DFT results

compound & functional & shortest interfacial C–Mo bond, adsorbate C to surface Mo [Å] & shortest interfacial O–Mo bond, adsorbate O to surface Mo [Å] & longest carbon-carbon bond length in the adsorbate [Å] & C–O bond length in the adsorbate [Å] \\
\hline
adsorbed cyclo-C(CC)CCH(O)CHCHCH on the (111) surface of molybdenum & rev-vdW-DF2 & 2.05 & 1.91 & 1.53 & 1.41 \\